Calculations on solid Zn(C5H14N2)Cl2 (C5H14N2 has SMILES CN(C)CCCN) (molecular crystal, space group P21/c, 8 formula units per primitive cell) with rev-vdW-DF2 yield an average length of the Zn–Cl bonds of 2.255 angstrom, an average length of the Zn–N bonds of 2.062 angstrom, a minimum intermolecular Cl–H distance of 2.28 angstrom, a closest approach of hydrogen atoms in different molecules of 2.07 angstrom, a minimum intermolecular Cl–N distance of 3.28 angstrom and a minimum intermolecular Zn–N distance of 3.78 angstrom.